With DFT (r2SCAN), we obtain for Ni5SiAs (P4/mmm) (+1% uniaxial strain along [001]) a lowest zone-center optical phonon frequency (negative if imaginary) of 147.6 cm⁻¹.
Calculations on Co4Ti3Al (Im-3m) with PET-OMat-S (machine-learned potential) yield a lowest zone-center optical phonon frequency (negative if imaginary) of 155.4 cm⁻¹.
Calculations on TaV2MoO6 (R3) with SevenNet-l3i5 (machine-learned potential) yield a lowest zone-center optical phonon frequency (negative if imaginary) of 139.5 cm⁻¹.
With DFT (PBEsol), we obtain for HfVB2 (Amm2) a lowest zone-center optical phonon frequency (negative if imaginary) of 232.1 cm⁻¹, an electron-phonon interaction constant lambda of 0.274 and an electron MFP at 300 K of 7.942 nm.
Calculations on LuScCu2O4 (P-3m1) with MACE-MPA-0+D3(BJ) (machine-learned potential) yield a lowest zone-center optical phonon frequency (negative if imaginary) of 26.48 cm⁻¹.
Calculations on SrPb3S4 (R-3m) (+1% uniaxial strain along [1-100], other dimensions held) with DFT (r2SCAN) yield a lowest zone-center optical phonon frequency (negative if imaginary) of 30.38 cm⁻¹.
Calculations on Al2CO (R-3m) (+3% biaxial strain in the (11-20) plane, other dimensions held) with DFT (PBEsol) yield a lowest zone-center optical phonon frequency (negative if imaginary) of 132.5 cm⁻¹.
Calculations on CaLaRu2Sn2 (P4mm) (+1.5% biaxial strain in the (001) plane) with DFT (PBEsol) yield a lowest zone-center optical phonon frequency (negative if imaginary) of 75.90 cm⁻¹.
With DFT (PBEsol), we obtain for AuIn2 (I4/mcm) a lowest zone-center optical phonon frequency (negative if imaginary) of 34.97 cm⁻¹.
Calculations on BaCaAg4Si4 (Cmmm) with DFT (r2SCAN) yield a lowest zone-center optical phonon frequency (negative if imaginary) of 69.95 cm⁻¹.
Calculations on MgPb2SnTe4 (C2/m) (at 3 GPa) with hybrid DFT (HSE06) yield a lowest zone-center optical phonon frequency (negative if imaginary) of 47.47 cm⁻¹.
Calculations on RuSn2 (I4/mcm) with PET-OMat-S (machine-learned potential) yield a lowest zone-center optical phonon frequency (negative if imaginary) of 80.58 cm⁻¹.
With DFT (PBEsol), we obtain for VCoGe (F-43m) a lowest zone-center optical phonon frequency (negative if imaginary) of 256.4 cm⁻¹ and a birefringence Δn (ne − no) of 0.000.
Calculations on Ge3Se4O2 (P1) (+2.4% biaxial strain in the (010) plane, other dimensions held) with DFT (r2SCAN) yield a lowest zone-center optical phonon frequency (negative if imaginary) of 46.07 cm⁻¹, a mean high-frequency relative permittivity of 6.213 and a n_avg (long-wavelength limit, mean over directions) of 2.493.
Calculations on SnSi4Ge2C (Cm) with GFN1-xTB (tight binding) yield a lowest zone-center optical phonon frequency (negative if imaginary) of -43.79 cm⁻¹.
Calculations on Rb5NaC2O6F2 (Pm) with DFT (PBEsol) yield a lowest zone-center optical phonon frequency (negative if imaginary) of -84.67 cm⁻¹, a mean high-frequency relative permittivity of 2.355 and a n_avg (long-wavelength limit, mean over directions) of 1.534.